Crystal; Symmetry; System; Theory; Remark; Result; lab value
hexagonal Pd2Si; -; neutral vacancy on the Pd sublattice, site 3f at 0.39 0 0, Pd-rich; r2SCAN; -; "unrelaxed formation energy 1.72 eV; change of net moment 0.0 μB"; -
(001)-oriented CuHg2GaSe4 surface; No. 82; top layer 2 Se, then HgGa; r2SCAN+rVV10; -; work function 5.97 eV; -
(100)-oriented TbRuB2 surface; No. 62; top layer Tb, then 2 B; r2SCAN; -; outer atoms move out from slab middle (Tb) -0.05 Å; -
AgTaO3; No. 167; Ti atom occupying a Ta lattice site, in equilibrium with the phases into which the crystal would decompose; r2SCAN with HSE06 band edges; further charges may be stable; formation energy with Fermi level in mid gap 0.11 eV; -
NaTl2F3; Immm; -; r2SCAN+rVV10; -; "layer thickness between outermost nuclei 4.13 Å; layer spacing in the crystal 6.13 Å; shortest contact between layers 3.17 Å"; -
(100)-oriented triclinic CoV2O6 surface; -; top layer 2 O, then O, 2 V and 2 O, from the bulk band edges; HSE06; -; ionization potential 8.66 eV; -
Sc2Se2S; No. 12; Br atom occupying a Se lattice site; r2SCAN with HSE06 band edges; -; "transition level above valence band (+1/0) 1.52 eV; transition level below conduction band (+1/0) 0.01 eV"; -
diamond cubic Si; Fd-3m; Pd on Si's site; r2SCAN with HSE06 band edges; further charges may be stable; "transition level above valence band (0/-1) 1.05 eV; transition level below conduction band (0/-1) 0.09 eV"; Si (Fd-3m): defect level above the valence band = 0.34 eV (for Pd, acceptor), defect level below the conduction band = 0.22 eV (single crystal, for Pd, acceptor)
Cd3ZnSe4; No. 215; vacancy on the Se sublattice; r2SCAN+rVV10 with HSE06 band edges; -; "transition level above valence band (+2/0) 0.83 eV; transition level below conduction band (+2/0) 0.87 eV"; -
(0001)-oriented CdSn2As2 surface; No. 166; top layer Sn, then As; r2SCAN+rVV10; -; tensile surface stress averaged over directions 1.2 N/m; -
AlZr3N2; No. 194; -; r2SCAN; -; volume 14.9 Å³/atom; -
HfS2; No. 194; Li interstitial, in the growth that favours it most; r2SCAN+rVV10 with HSE06 band edges; -; "formation energy with Fermi level at valence band top (charge +1) -1.65 eV; formation energy with Fermi level at valence band top (charge 0) 0.20 eV"; -
corundum (Al2O3); -; Fe interstitial; r2SCAN with HSE06 band edges; further charges may be stable; "zero phonon line (electron capture at charge +3) 6.01 eV; relaxation energy (electron capture at charge +3) 1.10 eV; mean phonon energy (electron capture at charge +3) 91 meV; lower bound on the Huang Rhys factor (electron capture at charge +3) 12.0; classical barrier to nonradiative capture (electron capture at charge +3) 5.50 eV; emission peak if radiative (electron capture at charge +3) 4.91 eV"; -
BaAgTeF; P4/nmm; Ba on Ag's site, in the growth that favours it most; r2SCAN+rVV10 with HSE06 band edges; -; formation energy with Fermi level at valence band top (charge +1) 2.08 eV; -
(10-10)-oriented δ-Ni2Al3 surface; -; top layer half a plane of Al, then NiAl; r2SCAN; -; outer atoms move out from slab middle (Al) -0.09 Å; -
LiNb6Cl19; No. 51; Se atom occupying a Cl lattice site, site 4j at 0.15 0.5 0.93; r2SCAN+rVV10 with HSE06 band edges; -; "zero phonon line (hole capture at charge -1) 1.13 eV; relaxation energy (hole capture at charge -1) 0.26 eV; mean phonon energy (hole capture at charge -1) 35 meV; lower bound on the Huang Rhys factor (hole capture at charge -1) 7.5; classical barrier to nonradiative capture (hole capture at charge -1) 0.73 eV; emission peak if radiative (hole capture at charge -1) 0.87 eV"; -
trigonal Mg3Sb2; -; Tm atom occupying a Mg lattice site, site 1a at 0 0 0, in the growth that favours it most; r2SCAN+rVV10 with HSE06 band edges; -; "formation energy with Fermi level at valence band top (charge +1) -0.31 eV; formation energy with Fermi level at valence band top (charge 0) 0.28 eV"; -
(001)-oriented Ba4As2Te surface; No. 141; top layer half a plane of Te, then 2 Ba, from the bulk band edges; HSE06; -; electron affinity 2.03 eV; -
cubic Sc2O3; No. 206; Ru interstitial; HSE06; further charges may be stable; "zero phonon line (hole capture at charge +1) 4.03 eV; relaxation energy (hole capture at charge +1) 1.40 eV; mean phonon energy (hole capture at charge +1) 66 meV; lower bound on the Huang Rhys factor (hole capture at charge +1) 21.2; classical barrier to nonradiative capture (hole capture at charge +1) 1.24 eV; emission peak if radiative (hole capture at charge +1) 2.64 eV"; -
(101)-oriented Zr4CN surface; No. 109; top layer N, then Zr and Zr2N; r2SCAN; -; work function 3.60 eV; -
Pb6B10O21; P-1; interstitial Pb; HSE06; -; "transition level above valence band (+2/+1) 2.47 eV; transition level below conduction band (+2/+1) 1.89 eV; transition level above valence band (+1/0) 2.47 eV; transition level below conduction band (+1/0) 1.89 eV; transition level above valence band (0/-1) 3.17 eV; transition level below conduction band (0/-1) 1.19 eV"; -
(010)-oriented MgZnSe2 surface; No. 8; top layer MgZnSe2, then MgZnSe2; r2SCAN+rVV10; -; surface energy 0.58 J/m2; -
(0001)-oriented Sb4SiTe7 surface; No. 164; top layer Te, then Sb, Te and Si, from the bulk band edges; HSE06; -; ionization potential 4.54 eV; -
LaMg3Bi3; R-3; Ca on La's site, in the growth that favours it most; r2SCAN+rVV10 with HSE06 band edges; -; formation energy with Fermi level in mid gap 0.12 eV; -